DFT results

Ge2Sb4SeTe7 in Pm, #6, Bi incorporated on the Sb sublattice (BiSb) (site 3 of 4), on 1 of 8 sublattice sites by rVV10 => calculated E_gap (HOMO-LUMO) 0.166 eV